PBEsol on HSE06 geometries run on m-hafnium dioxide, complex formed by tin replacing hafnium and tungsten replacing hafnium (SnHf–WHf), charge 0, spin 1, about C1 symmetry, nucleus: Hf with 7 O at 2.05 to 2.24 Å, 3.56 Å from the atom with the most spin, mean of 2 alike finished: ∫(ρ↑ − ρ↓) dV over the atom's Voronoi cell = 0.006 electrons
PBEsol on HSE06 geometries run on diamond-cubic germanium, complex formed by a germanium vacancy and an interstitial fluorine atom (V(Ge)–F(i)), at the measured lattice, charge 0, spin 1/2, about Cs symmetry, nucleus: Ge with 4 Ge at 2.45 Å, 4.0 Å from the atom with the most spin (remark: sensitive to the k-mesh) finished: ∫(ρ↑ − ρ↓) dV over the atom's Voronoi cell = 0.042 electrons
HSE06 hybrid DFT run on ordered Hf0.5Zr0.5O2 (space group Pc, no. 7), complex formed by fluorine replacing oxygen and tungsten replacing hafnium (FO–WHf), polar orthorhombic phase, Hf and Zr in alternate (001) planes, charge +1, spin 1, on the O site with 2 Hf and 1 Zr at a mean 2.11 Å, about C1 symmetry, nucleus: Hf with 7 O at 2.03 to 2.24 Å, 3.42 Å from the atom with the most spin finished: ∫(ρ↑ − ρ↓) dV over the atom's Voronoi cell = 0.004 electrons, d contribution to the site's PAW-sphere spin magnetisation = 0.003 electrons
r²SCAN on HSE06 geometries run on wurtzite AlN (space group P63mc), Mg on Al's site next to Si on Al's site, charge +1, spin 1/2, about C1 symmetry, nucleus: Al with 4 N at 1.89 to 1.90 Å, 2.87 Å from the atom with the most spin finished: ∫(ρ↑ − ρ↓) dV over the atom's Voronoi cell = -0.004 electrons
r²SCAN on HSE06 geometries run on cubic diamond (carbon), complex formed by a substitutional aluminum atom and a carbon vacancy (AlC–VC), charge -1, spin 1, about D3d symmetry, nucleus: C with 4 C at 1.52 to 1.55 Å, 1.52 Å from the atom with the most spin, mean of 6 alike finished: ∫(ρ↑ − ρ↓) dV over the atom's Voronoi cell = -0.003 electrons
r²SCAN on HSE06 geometries run on BN (boron nitride) (space group F-43m, no. 216), complex formed by carbon replacing boron and a nitrogen vacancy (CB–VN), charge +1, spin 1/2, about C3v symmetry, nucleus: C with 3 N at 1.47 Å, part of the defect and with the most spin finished: ∫(ρ↑ − ρ↓) dV over the atom's Voronoi cell = 0.562 electrons
HSE06 hybrid DFT run on 4H-silicon carbide, complex formed by magnesium replacing silicon and a native carbon interstitial (Mg(Si)–C(i)), 4H polytype, charge -1, spin 1/2, on the quasi-cubic site of Si, about Cs symmetry, nucleus: Si with 4 C at 1.78 to 1.87 Å, 1.78 Å from the atom with the most spin, mean of 2 alike finished: ∫(ρ↑ − ρ↓) dV over the atom's Voronoi cell = 0.052 electrons, s-projected spin magnetization within the atom's PAW sphere = 0.011 electrons, spin-up minus spin-down p occupation in the atom's PAW sphere = 0.031 electrons, d contribution to the site's PAW-sphere spin magnetisation = 0.005 electrons
HSE06 hybrid DFT run on diamond cubic silicon (space group Fd-3m, no. 227), interstitial chlorine atom (Cl(i)), charge 0, spin 1/2, about C2 symmetry, nucleus: Si with 4 Si at 2.36 Å, 5.04 Å from the atom with the most spin, mean of 2 alike (remark: the cell is far too small for this state; sensitive to the k-mesh) finished: ∫(ρ↑ − ρ↓) dV over the atom's Voronoi cell = 0.004 electrons, s-projected spin magnetization within the atom's PAW sphere = 0.002 electrons